Simulation summary

[HSE] ZnPuF6·3H2O (space group C2/c, No. 15): computed band gap Eg = 3.97 eV
[r2SCAN+rVV10] SrIn2PaCl8 (space group Pmmm): computed band gap Eg = 0.89 eV
[HSE] BaMo6Te8 (space group R-3): computed band gap Eg = 0.00 eV
[HSE] C12H12CoN8O2 (space group P2_1/c, No. 14): computed band gap Eg = 3.52 eV